DFT results

Calculations on TlSbTeO6 (P312, No. 149) (+2% (0001) biaxial strain, out-of-plane dimension fixed) with DFT-r2SCAN yield a mean distance to the nearest neighbour of 2.073 Å, a shortest distance from Te to its first shell of neighbours of 1.960 Å and a longest distance from Te to its first shell of neighbours of 1.960 Å.
With DFT-r2SCAN, we obtain for Ti4CN3 (I4/mmm, No. 139) (in the unit cell of Zr4CN3) a mean distance to the nearest neighbour of 2.257 Å and a mean distance from the Ti site to its 6 nearest neighbours of 2.311 Å.
With DFT-r2SCAN, we obtain for LaY3Pd4O10 (Pm, No. 6) (+2.4% (001) biaxial strain, out-of-plane dimension fixed) a mean distance to the nearest neighbour of 2.115 Å, a shortest distance from Pd to its first shell of neighbours of 2.026 Å and a longest distance from Pd to its first shell of neighbours of 2.099 Å.
Calculations on Sc2RhNi (P4/mmm, No. 123) (in the unit cell of Sc2RhPd) with DFT-r2SCAN yield a mean distance to the nearest neighbour of 2.813 Å and a mean distance from the Ni site to its 14 nearest neighbours of 2.999 Å.